Simulation summary

[DFT (PBEsol)] orthorhombic Te2MoO9 (space group #65): ΔHf = -1.23 eV/atom